Relaxed structures from a DFT study of Sn on Hf's site next to interstitial Li in HfO2 (P21/c)

They can include metastable forms and reference structures, such as a clean host or a free molecule. Learned potentials proposed many of the starting structures, and made any amorphous part.

A periodic cell (Hf47LiO96Sn, charge +1), relaxed in HSE06:
145
Lattice="-4.2463 10.3485 -5.2284 4.2463 10.3485 5.2284 11.134 -5.1742 -5.2284" pbc="T T T"
Hf 7.785 7.552 -8.934
O 6.202 6.443 -7.96
O 6.672 3.928 -7.735
O 6.683 9.101 -7.737
O 8.534 1.706 -7.06
O 3.418 6.868 -6.964
O 8.517 6.887 -7.047
Hf 5.112 2.806 -6.759
Hf -0.054 7.975 -6.721
Hf 5.156 7.981 -6.732
Hf 7.348 0.263 -6.34
Hf 2.206 5.347 -6.279
Hf 7.344 5.382 -6.32
Hf 2.221 10.568 -6.292
Hf 7.35 10.573 -6.313
O 9.052 -0.922 -6.027
O 3.923 4.28 -6.006
O 9.056 4.291 -6.032
O -1.213 9.472 -6.01
O 3.934 9.463 -6.027
O 9.06 9.478 -6.021
O 10.892 -3.824 -5.353
O 5.778 1.293 -5.351
O 10.891 1.327 -5.345
O 0.64 6.5 -5.342
O 5.773 6.497 -5.34
O 10.902 6.508 -5.346
O 0.643 11.678 -5.337
O 5.769 11.671 -5.344
O 10.894 11.695 -5.341
O 6.243 3.823 -5.118
O 1.106 9.016 -5.102
O 6.256 9.013 -5.118
O 8.097 0.875 -4.452
O 2.943 6.019 -4.397
O 8.086 6.044 -4.436
O -2.172 11.232 -4.429
O 2.962 11.226 -4.426
O 8.09 11.236 -4.429
Hf 9.796 4.951 -4.153
Hf 9.818 -0.201 -4.142
Hf 4.679 4.951 -4.131
Hf -0.452 10.142 -4.128
Hf 4.679 10.133 -4.141
Hf 9.793 10.131 -4.131
Hf 9.761 15.344 -4.141
Hf 6.899 2.36 -3.699
Hf 12.03 2.377 -3.703
Hf 1.783 7.549 -3.698
Hf 6.902 7.536 -3.702
Hf 12.038 7.558 -3.706
Hf 1.773 12.725 -3.694
Hf 6.894 12.72 -3.7
Hf 12.02 12.741 -3.715
Sn 6.857 -2.777 -3.471
O 8.624 -1.722 -3.426
O 3.507 3.441 -3.417
O 8.607 3.459 -3.414
O -1.641 8.647 -3.41
O 3.499 8.635 -3.414
O 8.621 8.625 -3.415
O -1.643 13.818 -3.409
O 3.487 13.805 -3.409
O 8.586 13.861 -3.395
O 10.482 6.428 -2.754
O 5.33 1.233 -2.726
O 10.46 1.256 -2.732
O 0.204 6.438 -2.728
O 5.321 6.423 -2.727
O 0.2 11.609 -2.723
O 5.336 11.6 -2.728
O 10.457 11.62 -2.734
O 5.322 16.782 -2.721
O 5.803 -1.265 -2.469
O 0.721 3.936 -2.527
O 5.804 3.905 -2.497
O 10.914 3.91 -2.512
O 0.681 9.098 -2.496
O 5.819 9.089 -2.501
O 10.934 9.098 -2.469
O 0.673 14.267 -2.492
O 5.8 14.269 -2.503
O 2.509 1.71 -1.818
O 7.649 1.687 -1.829
O 12.766 1.726 -1.811
O 2.518 6.905 -1.807
O 7.629 6.868 -1.827
O 12.762 6.942 -1.771
O 7.656 12.049 -1.82
O 2.517 12.056 -1.811
O 2.507 17.231 -1.809
Hf -0.779 2.806 -1.59
Hf 4.231 2.794 -1.522
Hf 9.349 2.789 -1.531
Hf 9.346 7.928 -1.529
Hf -0.88 7.979 -1.534
Hf 4.243 7.976 -1.526
Hf -0.898 13.149 -1.524
Hf 4.228 13.147 -1.533
Hf 1.331 0.214 -1.078
Hf 1.353 5.405 -1.088
Hf 6.448 5.375 -1.081
Hf 11.532 5.368 -1.107
Hf 1.336 10.566 -1.082
Hf 6.477 10.552 -1.092
Hf 1.321 15.737 -1.082
O 3.056 4.301 -0.802
O 8.145 4.256 -0.79
O 13.274 4.326 -0.777
O 3.056 9.474 -0.792
O 8.221 9.459 -0.787
O 3.048 14.651 -0.8
Li 12.326 7.979 -0.289
O 9.926 6.406 -0.201
O 4.883 6.504 -0.11
O 4.914 11.67 -0.121
O 5.357 3.84 0.121
O 10.495 3.828 0.103
O 0.25 3.852 0.089
O 0.24 9.015 0.11
O 5.378 9.012 0.114
O 0.237 14.198 0.13
O 5.365 14.182 0.107
O 0.207 19.393 0.123
O 10.564 8.874 0.157
O 7.195 6.046 0.801
O 2.078 6.057 0.799
O 12.278 6.186 0.759
O 2.085 11.233 0.813
O 7.228 11.204 0.798
O 2.075 16.411 0.797
Hf 3.793 4.962 1.093
Hf 8.916 4.955 1.065
Hf 3.799 10.129 1.078
Hf 8.925 10.108 1.087
Hf 3.792 15.325 1.073
Hf 6.016 7.54 1.529
Hf 6.05 12.71 1.506
O 7.738 8.634 1.836
O 2.602 8.653 1.827
O 2.63 13.819 1.812
O 4.441 6.438 2.505
O 4.456 11.615 2.487
O 4.92 9.1 2.733
Hf 3.341 7.995 3.709

A periodic cell (Hf47LiO96Sn, charge -1), relaxed in HSE06:
145
Lattice="-4.2463 10.3485 -5.2284 4.2463 10.3485 5.2284 11.134 -5.1742 -5.2284" pbc="T T T"
Hf 7.783 7.552 -8.928
O 6.228 6.437 -7.949
O 6.694 3.931 -7.73
O 6.71 9.084 -7.73
O 8.536 1.728 -7.07
O 3.411 6.86 -7.024
O 8.532 6.89 -7.043
Hf 5.092 2.841 -6.763
Hf 5.123 7.989 -6.757
Hf -0.028 7.973 -6.729
Hf 7.301 0.328 -6.329
Hf 2.181 5.389 -6.292
Hf 7.352 5.392 -6.313
Hf 2.203 10.555 -6.311
Hf 7.356 10.559 -6.314
O 9.086 9.495 -6.055
O 8.993 -0.933 -6.02
O 3.909 4.314 -6.022
O 9.061 4.292 -6.046
O -1.197 9.49 -6.03
O 3.905 9.453 -6.011
O 10.93 -3.834 -5.351
O 5.771 6.505 -5.351
O 10.909 6.502 -5.389
O 0.634 11.673 -5.351
O 10.894 1.331 -5.344
O 5.758 1.384 -5.335
O 0.619 6.515 -5.307
O 5.762 11.646 -5.343
O 10.904 11.681 -5.344
O 6.244 3.867 -5.115
O 1.106 9.018 -5.09
O 6.224 9.024 -5.139
O 8.141 0.972 -4.473
O 2.924 6.045 -4.419
O 8.1 6.054 -4.422
O -2.172 11.217 -4.42
O 2.947 11.221 -4.431
O 8.108 11.249 -4.441
Hf 9.779 -0.217 -4.145
Hf 9.817 4.932 -4.148
Hf 4.65 4.959 -4.142
Hf -0.457 10.139 -4.138
Hf 4.665 10.138 -4.142
Hf 9.829 10.119 -4.137
Hf 9.814 15.331 -4.144
Hf 6.9 2.389 -3.697
Hf 12.02 2.362 -3.69
Hf 6.858 7.541 -3.747
Hf 12.042 7.538 -3.749
Hf 1.764 7.551 -3.688
Hf 1.775 12.718 -3.705
Hf 6.907 12.708 -3.704
Hf 12.024 12.729 -3.715
O 8.566 8.671 -3.524
O 8.62 -1.681 -3.364
O 3.484 3.46 -3.41
O 8.607 3.481 -3.389
O -1.629 8.63 -3.429
O 3.471 8.645 -3.41
O -1.629 13.8 -3.433
O 3.488 13.786 -3.42
O 8.597 13.862 -3.41
O 10.677 6.243 -2.834
O 5.2 6.422 -2.772
O 10.453 1.224 -2.723
O 5.33 1.255 -2.729
O 0.191 6.428 -2.716
O 0.209 11.604 -2.744
O 5.319 11.621 -2.736
O 10.415 11.663 -2.726
O 11.165 9.229 -2.606
O 5.285 16.782 -2.64
O 10.937 3.818 -2.471
O 0.7 3.934 -2.492
O 5.798 3.912 -2.5
O 0.671 9.095 -2.491
O 5.786 9.115 -2.521
O 0.685 14.272 -2.521
O 5.8 14.28 -2.502
O 5.779 -1.274 -2.44
O 2.5 1.729 -1.798
O 7.639 1.695 -1.821
O 12.784 1.702 -1.823
O 2.497 6.908 -1.797
O 7.372 6.914 -1.848
O 12.782 6.918 -1.795
O 2.514 12.061 -1.818
O 7.619 12.107 -1.805
O 2.493 17.25 -1.809
Hf -0.843 2.802 -1.538
Hf 4.222 2.792 -1.53
Hf 9.357 2.783 -1.513
Sn 9.155 7.921 -1.548
Hf -0.881 7.977 -1.531
Hf 4.248 7.966 -1.543
Hf -0.885 13.151 -1.542
Hf 4.229 13.152 -1.538
Hf 1.337 0.21 -1.09
Hf 11.593 5.337 -1.076
Hf 1.339 5.401 -1.081
Hf 6.426 5.351 -1.074
Hf 1.345 10.561 -1.093
Hf 6.452 10.585 -1.076
Hf 1.33 15.734 -1.095
Li 11.752 8.199 -1.021
O 3.055 4.308 -0.806
O 8.191 4.322 -0.803
O 13.317 4.289 -0.798
O 3.059 9.466 -0.805
O 8.163 9.615 -0.768
O 3.056 14.662 -0.815
O 4.877 6.494 -0.107
O 4.877 11.69 -0.111
O 5.35 3.825 0.112
O 10.498 3.775 0.104
O 0.22 3.853 0.106
O 10.181 6.322 0.124
O 0.248 9.01 0.116
O 5.371 9.011 0.105
O 0.246 14.174 0.061
O 5.36 14.196 0.113
O 0.251 19.367 0.103
O 10.666 9.14 0.286
O 2.071 6.035 0.809
O 7.207 6.041 0.804
O 12.48 6.173 0.762
O 2.112 11.227 0.772
O 7.185 11.241 0.838
O 2.07 16.391 0.797
Hf 3.791 4.96 1.086
Hf 8.942 4.965 1.102
Hf 3.799 10.123 1.074
Hf 8.936 10.128 1.085
Hf 3.785 15.31 1.088
Hf 6.032 7.544 1.519
Hf 6.013 12.723 1.526
Hf 11.13 7.527 1.608
O 2.607 8.636 1.813
O 7.748 8.626 1.811
O 2.678 13.763 1.787
O 4.446 6.43 2.496
O 4.449 11.598 2.503
O 4.928 9.09 2.719
Hf 3.362 7.969 3.691

A periodic cell (Hf47LiO96Sn, charge +1), relaxed in DD-r2SCAN (22% exact exchange):
145
Lattice="-4.2408 10.328 -5.2028 4.2408 10.328 5.2028 11.0645 -5.164 -5.2028" pbc="T T T"
Hf 7.718 7.54 -8.891
O 6.14 6.427 -7.917
O 6.623 3.922 -7.702
O 6.627 9.085 -7.706
O 8.456 1.721 -7.007
O 8.438 6.895 -6.994
O 3.36 6.875 -6.919
Hf 5.068 2.798 -6.724
Hf -0.074 7.957 -6.687
Hf 5.105 7.96 -6.703
Hf 7.288 0.256 -6.307
Hf 7.286 5.369 -6.289
Hf 2.188 10.544 -6.263
Hf 7.291 10.549 -6.283
Hf 2.174 5.335 -6.249
O 9 -0.905 -6.012
O 3.9 4.296 -5.996
O 9.007 4.304 -6.02
O -1.209 9.477 -6.001
O 3.909 9.465 -6.018
O 9.01 9.479 -6.01
O 10.815 -3.814 -5.324
O 5.726 1.295 -5.318
O 10.814 1.326 -5.314
O 0.614 6.491 -5.31
O 5.72 6.488 -5.31
O 10.825 6.497 -5.313
O 0.615 11.658 -5.305
O 5.717 11.652 -5.313
O 10.816 11.673 -5.309
O 6.203 3.815 -5.098
O 1.091 8.997 -5.083
O 6.214 8.994 -5.099
O 8.029 0.854 -4.411
O 2.9 5.988 -4.358
O 8.017 6.012 -4.396
O -2.192 11.188 -4.389
O 2.918 11.182 -4.387
O 8.021 11.194 -4.39
Hf 9.757 -0.198 -4.121
Hf 4.644 4.946 -4.111
Hf 9.737 4.946 -4.131
Hf -0.462 10.125 -4.107
Hf 4.644 10.116 -4.122
Hf 9.734 10.115 -4.112
Hf 9.703 15.315 -4.121
Hf 6.852 2.36 -3.68
Hf 11.957 2.375 -3.684
Hf 1.76 7.538 -3.68
Hf 6.855 7.526 -3.684
Hf 11.965 7.547 -3.686
Hf 1.749 12.703 -3.677
Hf 6.846 12.699 -3.682
Hf 11.947 12.717 -3.696
Sn 6.8 -2.776 -3.461
O 8.574 -1.742 -3.435
O 3.495 3.413 -3.42
O 8.569 3.433 -3.415
O -1.63 8.608 -3.413
O 3.485 8.598 -3.416
O 8.582 8.59 -3.415
O -1.632 13.771 -3.41
O 3.473 13.754 -3.411
O 8.546 13.814 -3.396
O 5.288 1.229 -2.707
O 10.392 1.252 -2.713
O 0.187 6.422 -2.71
O 5.282 6.41 -2.708
O 10.415 6.415 -2.729
O 0.182 11.583 -2.704
O 5.294 11.575 -2.71
O 10.389 11.596 -2.715
O 5.278 16.746 -2.7
O 5.772 -1.262 -2.465
O 0.716 3.931 -2.521
O 5.774 3.901 -2.49
O 10.86 3.907 -2.502
O 0.675 9.082 -2.489
O 5.788 9.074 -2.494
O 10.878 9.083 -2.466
O 0.667 14.241 -2.486
O 5.769 14.243 -2.495
O 2.475 1.73 -1.79
O 7.59 1.707 -1.8
O 12.682 1.742 -1.785
O 2.484 6.912 -1.781
O 7.573 6.877 -1.797
O 7.596 12.047 -1.793
O 2.482 12.054 -1.783
O 2.47 17.221 -1.779
O 12.686 6.945 -1.747
Hf -0.777 2.799 -1.586
Hf 4.207 2.786 -1.514
Hf 9.301 2.783 -1.523
Hf 9.299 7.914 -1.519
Hf -0.881 7.96 -1.525
Hf 4.218 7.958 -1.519
Hf -0.899 13.12 -1.516
Hf 4.203 13.116 -1.524
Hf 1.319 0.211 -1.075
Hf 1.341 5.392 -1.084
Hf 6.411 5.363 -1.076
Hf 11.474 5.36 -1.098
Hf 1.322 10.541 -1.076
Hf 6.44 10.528 -1.087
Hf 1.308 15.702 -1.077
O 3.052 4.314 -0.817
O 8.118 4.272 -0.804
O 13.218 4.335 -0.791
O 3.051 9.476 -0.807
O 8.192 9.462 -0.801
O 3.045 14.644 -0.817
O 9.878 6.409 -0.177
Li 12.3 7.975 -0.249
O 4.851 6.494 -0.105
O 4.882 11.649 -0.117
O 0.254 3.842 0.083
O 5.337 3.831 0.115
O 10.448 3.823 0.099
O 10.522 8.861 0.149
O 0.244 8.995 0.105
O 5.357 8.993 0.108
O 0.241 14.167 0.123
O 5.343 14.151 0.102
O 0.212 19.352 0.116
O 2.053 6.025 0.812
O 7.145 6.012 0.818
O 12.211 6.156 0.774
O 2.061 11.191 0.826
O 7.179 11.162 0.812
O 2.051 16.356 0.811
Hf 8.873 4.947 1.064
Hf 3.778 4.956 1.087
Hf 3.783 10.113 1.073
Hf 8.886 10.092 1.083
Hf 3.777 15.298 1.067
Hf 5.987 7.529 1.522
Hf 6.024 12.688 1.497
O 2.608 8.615 1.8
O 7.719 8.595 1.808
O 2.636 13.771 1.784
O 4.417 6.422 2.498
O 4.437 11.588 2.477
O 4.908 9.084 2.714
Hf 3.335 7.975 3.691

A periodic cell (Hf47LiO96Sn, charge -1), relaxed in DD-r2SCAN (22% exact exchange):
145
Lattice="-4.2408 10.328 -5.2028 4.2408 10.328 5.2028 11.0645 -5.164 -5.2028" pbc="T T T"
Hf 7.722 7.539 -8.885
O 6.174 6.423 -7.904
O 6.651 3.925 -7.696
O 6.665 9.069 -7.696
O 8.466 1.741 -7.019
O 3.362 6.868 -6.969
O 8.459 6.897 -6.988
Hf 5.053 2.832 -6.728
Hf -0.044 7.954 -6.695
Hf 5.083 7.97 -6.723
Hf 7.248 0.325 -6.294
Hf 2.154 5.375 -6.261
Hf 7.3 5.378 -6.28
Hf 2.174 10.531 -6.278
Hf 7.304 10.535 -6.282
O 8.942 -0.921 -6.001
O 3.891 4.328 -6.01
O 9.017 4.303 -6.032
O -1.188 9.494 -6.02
O 3.887 9.457 -5.998
O 9.039 9.493 -6.038
O 10.837 6.49 -5.356
O 10.86 -3.824 -5.321
O 10.823 1.33 -5.312
O 5.712 1.385 -5.301
O 0.598 6.505 -5.276
O 5.723 6.494 -5.319
O 5.716 11.625 -5.31
O 0.612 11.654 -5.318
O 10.832 11.659 -5.311
O 6.209 3.858 -5.094
O 1.095 8.998 -5.069
O 6.189 9.004 -5.117
O 8.082 0.956 -4.433
O 2.884 6.009 -4.376
O 8.035 6.023 -4.375
O -2.186 11.173 -4.379
O 2.905 11.175 -4.386
O 8.045 11.206 -4.399
Hf 9.725 -0.214 -4.123
Hf 9.763 4.925 -4.125
Hf 4.619 4.95 -4.123
Hf -0.462 10.122 -4.116
Hf 4.634 10.122 -4.121
Hf 9.775 10.102 -4.113
Hf 9.763 15.302 -4.123
Hf 6.857 2.389 -3.676
Hf 11.953 2.36 -3.672
Hf 1.748 7.539 -3.67
Hf 6.811 7.531 -3.727
Hf 11.974 7.524 -3.73
Hf 1.757 12.697 -3.687
Hf 6.865 12.688 -3.685
Hf 11.958 12.706 -3.696
O 8.532 8.631 -3.514
O 8.583 -1.693 -3.36
O 3.476 3.429 -3.413
O 8.573 3.455 -3.388
O -1.612 8.592 -3.43
O 3.464 8.603 -3.414
O 3.483 13.735 -3.426
O -1.613 13.751 -3.433
O 8.563 13.815 -3.409
O 10.617 6.229 -2.815
O 5.167 6.403 -2.754
O 5.294 1.249 -2.71
O 10.39 1.222 -2.703
O 0.18 6.412 -2.697
O 0.198 11.579 -2.724
O 5.283 11.598 -2.716
O 10.354 11.638 -2.706
O 11.109 9.212 -2.594
O 5.248 16.747 -2.622
O 10.887 3.812 -2.464
O 0.697 3.927 -2.485
O 5.771 3.907 -2.492
O 0.671 9.079 -2.484
O 5.757 9.104 -2.515
O 0.685 14.245 -2.513
O 5.774 14.255 -2.494
O 5.75 -1.269 -2.431
O 2.471 1.748 -1.77
O 7.583 1.716 -1.788
O 12.708 1.716 -1.796
O 2.47 6.915 -1.768
O 7.299 6.946 -1.806
O 12.712 6.913 -1.777
O 2.485 12.061 -1.79
O 7.563 12.107 -1.775
O 2.463 17.239 -1.781
Hf -0.84 2.793 -1.53
Hf 4.202 2.783 -1.521
Hf 9.313 2.776 -1.505
Hf 4.229 7.947 -1.533
Sn 9.09 7.908 -1.537
Hf -0.876 7.958 -1.522
Hf -0.881 13.122 -1.532
Hf 4.21 13.123 -1.53
Hf 1.33 0.207 -1.086
Hf 6.393 5.34 -1.07
Hf 11.537 5.325 -1.072
Hf 1.332 5.386 -1.076
Hf 1.338 10.538 -1.088
Hf 6.418 10.561 -1.073
Hf 1.323 15.7 -1.09
Li 11.677 8.188 -1.023
O 3.057 4.32 -0.82
O 8.171 4.347 -0.824
O 13.268 4.297 -0.81
O 3.062 9.469 -0.822
O 8.146 9.624 -0.792
O 3.057 14.655 -0.831
O 4.847 6.483 -0.1
O 4.851 11.669 -0.107
O 0.229 3.844 0.101
O 5.335 3.817 0.107
O 10.457 3.766 0.1
O 10.139 6.308 0.13
O 0.258 8.99 0.112
O 5.356 8.991 0.098
O 0.255 14.144 0.058
O 5.343 14.165 0.108
O 0.263 19.325 0.097
O 10.624 9.126 0.284
O 2.052 6.001 0.823
O 7.161 6.006 0.82
O 12.42 6.145 0.776
O 2.096 11.187 0.782
O 2.053 16.34 0.809
O 7.139 11.191 0.854
Hf 3.781 4.953 1.082
Hf 8.905 4.96 1.098
Hf 3.789 10.107 1.069
Hf 8.9 10.111 1.081
Hf 3.774 15.282 1.084
Hf 6.008 7.532 1.511
Hf 5.99 12.699 1.517
Hf 11.083 7.515 1.601
O 2.618 8.598 1.785
O 7.733 8.587 1.78
O 2.683 13.72 1.762
O 4.429 6.414 2.489
O 4.434 11.572 2.494
O 4.922 9.074 2.7
Hf 3.362 7.949 3.674

A periodic cell (Hf47LiO96Sn, charge +1), relaxed in r2SCAN:
145
Lattice="-4.2421 10.3633 -5.2226 4.2421 10.3633 5.2226 11.0983 -5.1817 -5.2226" pbc="T T T"
Hf 7.748 7.561 -8.927
O 6.165 6.447 -7.948
O 6.655 3.935 -7.729
O 6.658 9.116 -7.733
O 8.488 1.729 -7.03
O 8.471 6.919 -7.018
O 3.381 6.896 -6.942
Hf 5.092 2.813 -6.749
Hf -0.064 7.989 -6.709
Hf 5.13 7.991 -6.728
Hf 7.313 0.263 -6.333
Hf 2.185 5.355 -6.272
Hf 7.312 5.393 -6.315
Hf 2.202 10.585 -6.289
Hf 7.316 10.589 -6.309
O 9.034 -0.902 -6.041
O 3.916 4.31 -6.021
O 9.036 4.32 -6.045
O -1.204 9.511 -6.026
O 3.926 9.497 -6.045
O 9.038 9.512 -6.035
O 10.846 -3.826 -5.346
O 5.744 1.303 -5.341
O 10.844 1.332 -5.335
O 0.619 6.514 -5.328
O 5.738 6.511 -5.332
O 10.854 6.521 -5.334
O 0.621 11.698 -5.328
O 5.735 11.693 -5.335
O 10.846 11.713 -5.332
O 6.229 3.829 -5.115
O 1.105 9.028 -5.1
O 6.24 9.024 -5.116
O 8.056 0.857 -4.425
O 2.916 6.009 -4.372
O 8.044 6.033 -4.409
O -2.188 11.226 -4.403
O 2.933 11.22 -4.402
O 8.048 11.231 -4.404
Hf 9.789 -0.202 -4.136
Hf 4.664 4.958 -4.125
Hf 9.768 4.958 -4.145
Hf 4.663 10.145 -4.136
Hf 9.765 10.145 -4.126
Hf -0.455 10.155 -4.121
Hf 9.736 15.36 -4.135
Hf 6.872 2.364 -3.697
Hf 11.989 2.378 -3.7
Hf 6.875 7.547 -3.699
Hf 1.767 7.559 -3.695
Hf 11.996 7.567 -3.701
Hf 1.756 12.74 -3.693
Hf 6.866 12.737 -3.698
Hf 11.979 12.756 -3.712
Sn 6.813 -2.796 -3.48
O 8.603 -1.75 -3.453
O 3.507 3.425 -3.435
O 8.592 3.444 -3.431
O -1.629 8.637 -3.428
O 3.497 8.627 -3.432
O 8.605 8.619 -3.43
O -1.632 13.818 -3.426
O 3.485 13.8 -3.428
O 8.572 13.858 -3.413
O 5.301 1.233 -2.72
O 10.417 1.255 -2.725
O 0.188 6.444 -2.72
O 5.295 6.432 -2.721
O 10.438 6.436 -2.738
O 0.183 11.622 -2.716
O 5.306 11.614 -2.724
O 10.413 11.635 -2.728
O 5.28 16.795 -2.703
O 5.788 -1.264 -2.472
O 0.726 3.946 -2.529
O 5.795 3.915 -2.497
O 10.893 3.92 -2.51
O 0.685 9.114 -2.496
O 5.808 9.105 -2.502
O 10.91 9.116 -2.475
O 0.676 14.289 -2.494
O 5.79 14.29 -2.502
O 2.486 1.736 -1.795
O 7.612 1.715 -1.804
O 12.717 1.747 -1.79
O 2.495 6.936 -1.785
O 7.596 6.901 -1.801
O 12.72 6.968 -1.754
O 2.492 12.095 -1.788
O 7.618 12.088 -1.798
O 2.478 17.281 -1.782
Hf -0.773 2.813 -1.591
Hf 4.221 2.801 -1.519
Hf 9.327 2.798 -1.528
Hf 9.324 7.948 -1.524
Hf -0.879 7.993 -1.529
Hf 4.231 7.99 -1.523
Hf -0.897 13.17 -1.52
Hf 4.216 13.166 -1.528
Hf 1.322 0.217 -1.081
Hf 1.344 5.415 -1.089
Hf 6.426 5.387 -1.082
Hf 11.503 5.382 -1.103
Hf 1.325 10.582 -1.081
Hf 6.452 10.57 -1.094
Hf 1.311 15.76 -1.083
O 3.059 4.329 -0.823
O 8.139 4.291 -0.81
O 13.251 4.349 -0.799
O 3.058 9.509 -0.813
O 8.206 9.496 -0.807
O 3.052 14.695 -0.823
Li 12.33 8.008 -0.25
O 9.904 6.441 -0.169
O 4.859 6.517 -0.108
O 4.889 11.69 -0.119
O 5.353 3.843 0.117
O 10.475 3.836 0.102
O 0.26 3.855 0.086
O 10.543 8.904 0.143
O 0.248 9.026 0.108
O 5.372 9.023 0.11
O 0.245 14.215 0.124
O 5.358 14.199 0.105
O 0.218 19.417 0.118
O 2.059 6.045 0.818
O 7.161 6.032 0.823
O 12.247 6.164 0.776
O 2.065 11.228 0.832
O 7.194 11.2 0.817
O 2.055 16.411 0.818
Hf 3.786 4.968 1.093
Hf 8.891 4.957 1.071
Hf 3.791 10.142 1.078
Hf 8.904 10.124 1.087
Hf 3.784 15.346 1.074
Hf 5.997 7.551 1.526
Hf 6.033 12.727 1.501
O 2.61 8.643 1.803
O 7.732 8.624 1.812
O 2.637 13.817 1.787
O 4.42 6.443 2.505
O 4.439 11.628 2.484
O 4.919 9.116 2.726
Hf 3.34 8.006 3.706

A periodic cell (Hf47LiO96Sn, charge -1), relaxed in r2SCAN:
145
Lattice="-4.2421 10.3633 -5.2226 4.2421 10.3633 5.2226 11.0983 -5.1817 -5.2226" pbc="T T T"
Hf 7.752 7.56 -8.92
O 6.196 6.444 -7.936
O 6.682 3.939 -7.723
O 6.696 9.101 -7.724
O 8.498 1.748 -7.042
O 3.381 6.893 -6.992
O 8.491 6.922 -7.012
Hf 5.076 2.847 -6.752
Hf -0.032 7.987 -6.718
Hf 5.107 8.003 -6.746
Hf 7.272 0.331 -6.321
Hf 2.167 5.398 -6.287
Hf 7.324 5.402 -6.306
Hf 2.188 10.572 -6.304
Hf 7.329 10.577 -6.308
O 9.046 4.319 -6.058
O 9.07 9.529 -6.067
O 8.976 -0.92 -6.028
O 3.908 4.345 -6.036
O -1.184 9.526 -6.044
O 3.904 9.49 -6.025
O 10.867 6.513 -5.376
O 10.889 -3.837 -5.342
O 10.853 1.336 -5.334
O 5.73 1.39 -5.323
O 0.604 6.528 -5.3
O 5.741 6.517 -5.341
O 0.618 11.694 -5.34
O 5.733 11.668 -5.333
O 10.862 11.7 -5.333
O 6.235 3.87 -5.111
O 1.109 9.028 -5.086
O 6.215 9.036 -5.135
O 8.107 0.954 -4.446
O 2.899 6.029 -4.391
O 8.062 6.041 -4.392
O -2.183 11.211 -4.392
O 2.921 11.213 -4.401
O 8.072 11.245 -4.414
Hf 9.758 -0.219 -4.137
Hf 9.792 4.937 -4.14
Hf 4.638 4.963 -4.136
Hf 9.804 10.13 -4.128
Hf -0.455 10.152 -4.129
Hf 4.654 10.152 -4.135
Hf 9.793 15.349 -4.136
Hf 6.877 2.392 -3.693
Hf 11.985 2.364 -3.689
Hf 12.006 7.545 -3.745
Hf 1.756 7.56 -3.685
Hf 6.834 7.551 -3.743
Hf 1.765 12.736 -3.702
Hf 6.885 12.726 -3.7
Hf 11.989 12.744 -3.712
O 8.557 8.658 -3.541
O 8.608 -1.702 -3.378
O 3.487 3.44 -3.428
O 8.597 3.465 -3.404
O -1.612 8.62 -3.445
O 3.476 8.633 -3.429
O -1.613 13.797 -3.449
O 3.494 13.783 -3.441
O 8.587 13.861 -3.424
O 10.634 6.258 -2.821
O 5.176 6.423 -2.765
O 10.416 1.226 -2.715
O 5.306 1.253 -2.722
O 0.181 6.434 -2.71
O 0.199 11.618 -2.736
O 5.295 11.637 -2.73
O 10.378 11.676 -2.718
O 11.138 9.24 -2.598
O 5.26 16.804 -2.637
O 10.918 3.829 -2.472
O 0.707 3.942 -2.493
O 5.792 3.919 -2.5
O 0.68 9.111 -2.491
O 5.779 9.134 -2.522
O 0.694 14.295 -2.52
O 5.795 14.305 -2.503
O 5.771 -1.272 -2.438
O 7.605 1.721 -1.794
O 12.74 1.725 -1.8
O 2.48 1.754 -1.773
O 2.479 6.94 -1.773
O 12.749 6.933 -1.783
O 7.324 6.959 -1.817
O 2.495 12.103 -1.794
O 7.584 12.151 -1.779
O 2.474 17.297 -1.786
Hf -0.833 2.807 -1.536
Hf 4.215 2.797 -1.525
Hf 9.337 2.791 -1.508
Sn 9.131 7.93 -1.538
Hf -0.873 7.991 -1.526
Hf 4.244 7.979 -1.538
Hf -0.879 13.172 -1.536
Hf 4.224 13.173 -1.535
Hf 1.333 0.212 -1.091
Hf 11.565 5.344 -1.077
Hf 1.336 5.411 -1.082
Hf 6.405 5.361 -1.076
Hf 1.341 10.579 -1.094
Hf 6.435 10.601 -1.078
Hf 1.326 15.758 -1.096
Li 11.731 8.22 -1.015
O 3.063 4.336 -0.826
O 13.299 4.312 -0.815
O 8.187 4.358 -0.828
O 3.068 9.501 -0.827
O 8.165 9.662 -0.793
O 3.064 14.705 -0.835
O 4.854 6.506 -0.102
O 4.858 11.71 -0.109
O 5.349 3.828 0.11
O 10.485 3.782 0.103
O 0.236 3.856 0.104
O 10.15 6.339 0.116
O 0.262 9.021 0.114
O 5.372 9.021 0.101
O 0.26 14.192 0.061
O 5.359 14.213 0.109
O 0.267 19.391 0.1
O 10.647 9.149 0.283
O 2.057 6.022 0.829
O 7.178 6.028 0.824
O 12.441 6.161 0.784
O 2.1 11.224 0.788
O 2.058 16.395 0.815
O 7.154 11.23 0.862
Hf 3.789 4.965 1.088
Hf 8.925 4.972 1.103
Hf 3.798 10.137 1.074
Hf 8.918 10.141 1.087
Hf 3.783 15.33 1.089
Hf 6.018 7.553 1.515
Hf 5.999 12.739 1.521
Hf 11.103 7.537 1.607
O 2.619 8.628 1.79
O 7.746 8.616 1.786
O 2.684 13.768 1.767
O 4.431 6.435 2.497
O 4.436 11.611 2.502
O 4.933 9.106 2.713
Hf 3.366 7.981 3.69
